Calculated properties

According to DFT-PBE, WTaC2 [No. 156] has a lattice constant a of 3.310 Å, a lattice constant c of 5.702 Å, a density of 11.93 g/cm³, a mean distance to the nearest neighbour of 2.040 Å, a shortest distance from C to its first shell of neighbours of 2.006 Å and a longest distance from C to its first shell of neighbours of 2.087 Å. According to DFT-PBE, GaAlY4N6 [No. 8] has an electron effective mass of 0.29 electron masses. According to PET-OMAD-S+D3(BJ) (machine-learned potential), ordered In0.5Ga0.5Se [No. 187] has a formation energy of -0.45 eV per atom. According to PET-MAD-S 1.6 (machine-learned potential), Nb3Ta3C2N4 [No. 8] has a volume of 10.8 Å³ per atom. According to DFT-PBE, TiHfY2O7 [No. 8] (biaxial ε∥ = -0.5%, (100) plane) (remark: doubtful: the k-points may have missed a band edge, or a crossing of bands) has an electron effective mass of 4.05 electron masses. According to r2SCAN+D3(BJ), AlB5N6 [P3m1] (-2% uniaxial strain along [1-100]) has a theoretical band gap of 3.56 eV. According to GFN1-xTB (tight binding), Ga2InAs3 [No. 186] has a shear modulus (Hill average) of 24.69 GPa, a Young's modulus (Hill average) of 65.07 GPa, an elastic constant C11 of 93.40 GPa, an elastic constant C12 of 43.14 GPa, an elastic constant C13 of 35.08 GPa and an elastic constant C33 of 125.2 GPa. At the DFT-PBEsol level, InFe2 [No. 65] (cell parameters taken from Fe2Al) shows a magnetic moment of 0.00 μB per atom. According to HSE06@PBE, a free-standing 2D crystal of SnS2 (cell parameters taken from PtS2) has a theoretical smallest direct gap of 2.672 eV. According to PET-OMAD-S (machine-learned potential), CsAg4Se3 [P4/mmm] has a formation energy of -0.30 eV per atom. At the DFT-PBEsol level, MnSnBi [Fmmm] shows a magnetic moment of 1.01 μB per atom. According to DFT-PBEsol, ScAlN2 [Cm] (on the lattice of InAlN2) has a theoretical smallest direct gap of 3.227 eV.